Simulation summary

the gas-phase addition of NH3 to CrO2Cl2 to form CrO(NH2)(OH)Cl2 was studied in CCSD(T)//ωB97X-D3(BJ) (remark: not checked against measurements; a large T1 diagnostic), where its enthalpy of the singlet transition state relative to the separated reactants at 298 K equals 144.3 kJ mol⁻¹.

Within ωB97M-V//ωB97X-D3(BJ), the gas-phase dissociative ionization e⁻ + HNEtMe → NEtMe⁺ (rearranged) + H + 2 e⁻ (parent molecule: ethylmethylamine) is found to have a thermochemical reaction threshold ΔE(0 K) of 9.10 eV.

Within r2SCAN+rVV10, the reaction C2H5* → H* + C2H4(g) (β-hydride elimination; the group's β H atom goes to a surface Ga atom that is two bonds from its site) at two bonded surface atoms (Ga-C2H5 and bare As) on otherwise clean GaAs(111)A-2×2 (A = 1.66 nm² per surface cell) is found to have a change in activation barrier due to zero-point energy of -0.17 eV and a zero-point energy correction to the reaction energy to the separated products of -0.19 eV.

solid Ta(C7H7)(C5H4Me) (C7H7 has SMILES C1=CC=C[CH-]C=C1) (crystalline molecular solid, P21/c symmetry, primitive-cell Z = 4) was studied in rev-vdW-DF2 (remark: this method missed its lab check on differences between like compounds; this functional's sublimation energies depend on the pseudopotentials), where its E_sub (no ZPE or thermal corrections) equals 106.8 kJ mol⁻¹, its sublimation enthalpy at 298 K from the static energy with a −2RT correction equals 101.8 kJ mol⁻¹, its crystal dissociation energy into unrelaxed monomers equals 107.9 kJ mol⁻¹ and its negative of the intramolecular strain energy in the crystal equals -1.2 kJ mol⁻¹.

Within DFT (PBEsol), Hf0.5Zr0.5O2 (Pca2₁) ((111) film, +1% biaxial strain, Hf16Zr16O64 SQS cell, single domain, axis 1 = long axis, axis 3 ∥ P (fluorite reference)) (remark: not checked against measurements) is found to have a piezoelectric stress coefficient e33 of -1.37 C m⁻², a piezoelectric stress coefficient e31 of -1.86 C m⁻², a piezoelectric stress coefficient e32 of -1.63 C m⁻², a piezoelectric stress coefficient e15 of -0.31 C m⁻² and a piezoelectric stress coefficient e24 of 0.73 C m⁻².

the gas-phase reaction Pb(NEtMe)2 → PbH(NEtMe) + MeN=CHMe was studied in ωB97M(2)//PBE0-D3(BJ) (remark: not checked against measurements), where its single-step barrier height in enthalpy at 298 K equals 117.7 kJ mol⁻¹.

Within r2SCAN+rVV10, wurtzite GaN co-doped with Ca (33.3% of cation sites) and Ta (16.7% of cation sites) (zero stress, single Ga24Ca16Ta8N48 SQS, lowest-energy unconstrained switching path found, 48 f.u. reversed) (remark: not checked against measurements) is found to have a polarisation switching barrier of 31.7 meV per formula unit.

Within LAK with a full core hole on r2SCAN geometries, an O atom (neighbours Ga at 1.83 Å (which has 4 O), Ga at 1.87 Å (3 O), Zn at 1.90 Å (4 O); 3.48 Å from the defect) at an O vacancy (charge 0; the missing O was bonded to 3 In and 1 Ga; nearest metals In at 1.5 Å, Ga at 1.8 Å, In at 2.6 Å, In at 2.7 Å and Ga at 3.2 Å) in amorphous InGaZnO4 of low density (5.53 g/cm³) (1 eV broadening, energy scale calibrated to ZnO's measured peak) (remark: not checked against measurements; a learned potential made the glass; includes a lasting rearrangement of the glass) is found to have an O K-edge absorption cross section at the 1st of 3 peaks of 1.07 Mb, a cross section at the 2nd of 3 maxima in the O K-edge NEXAFS of 1.02 Mb and an O K-edge XAS peak height (absolute cross section, 3rd of 3 peaks) of 0.43 Mb.

Within DFT (PBEsol), the band of the O-H stretch of OH bonded to two In (3 modes per cell) on hydroxylated bixbyite In2O3(111) surface with 3.4 bridging OH/nm² (in-plane cell area of 1.8 nm²) is found to have an average length of the bonds undergoing the stretching vibration of 0.973 Å.

Within r2SCAN on HSE06 geometries, a silicon-site vacancy in zinc-blende Si0.5Ge0.5 (an ordered alloy, charge -2, spin 1, about C3v symmetry, nucleus: Si with 4 Ge at 2.40 Å, 6.2 Å from the atom with the most spin, mean of 3 alike) (remark: the ground state is unsure; the isotropic part lacks core polarization) is found to have a ²⁹Si a_iso of -4.59 MHz and a ²⁹Si anisotropic hyperfine parameter b (with A∥ = a + 2b) of -0.68 MHz.

A surface Ru atom (bonded to 6 Al and 4 Ru, and to 2 Cl of the adsorbate; 0.1 Å above the adsorbate-free surface's top heavy atom) beside reacted PCl3 (split into P (on Al and Ru) and 3 × Cl (on Al and Ru)) on pristine RuAl(110) (coverage = 1.00/nm2) was studied in r2SCAN ΔSCF on r2SCAN+rVV10 geometries (remark: its lab check passed, but had no case like this; other products may be lower), where its Ru 3d5/2 binding energy shift relative to the substrate peak equals 0.09 eV, its initial-state contribution to the substrate-referenced ruthenium 3d5/2 binding-energy shift equals 0.22 eV and its ΔBE_final(Ru 3d5/2) vs. substrate peak equals -0.13 eV.

Within ωB97M-V//ωB97X-D3(BJ), the reactant complex of the gas-phase ligand exchange CoCp2 + AlH3 → CoHCp + AlH2Cp (total electron spin 1/2) (remark: not checked against measurements) is found to have an enthalpy at 298 K with respect to the infinitely separated reactants of -20.8 kJ mol⁻¹.